Calculated properties

r2SCAN with HSE06 band edges run on Y3Au3Sb4 [I-43d], Te on Sb's site (remark: further charges may be stable) finished: (+1/0) defect level above the top of the valence band = 0.96 eV, (+1/0) defect level below the bottom of the conduction band = 0.01 eV
r²SCAN run on orthorhombic SrPdGa3 [Cmcm], (110) facet, outermost layer Ga, subsurface 2 Ga finished: surface relaxation Δz of the outer Ga atoms (relative to the slab center, outward positive) = -0.10 angstrom